First-principles data

| Compound | Case | Theory | Remark | Initial-state Mg 2p core-level binding-energy shift relative to the perfect crystal, averaged over 2 atoms 1.6 Å from the defect center [eV] | Mean Mg 2p BE shift vs. defect-free bulk in the initial-state approximation (2 atoms 2.6 Å from the defect centre, lower-valued of 2 groups at this distance) [eV] | Mean Mg 2p BE shift vs. defect-free bulk in the initial-state approximation (2 atoms 2.6 Å from the defect centre, higher-valued of 2 groups at this distance) [eV] | Mean Mg 2p BE shift vs. defect-free bulk in the initial-state approximation (2 atoms 3.4 Å from the defect centre, lower-valued of 2 groups at this distance) [eV] | Mean Mg 2p BE shift vs. defect-free bulk in the initial-state approximation (2 atoms 3.4 Å from the defect centre, higher-valued of 2 groups at this distance) [eV] |
|---|---|---|---|---|---|---|---|---|
| periclase (MgO) | F–vacancy defect pair (F$_{O}$–V$_{O}$), q = +1 | r²SCAN | such values missed their lab check, which had only other elements; the frozen core may make Mg's shifts 10 to 20% too large | 0.69 | 0.35 | 0.69 | 0.35 | 0.66 |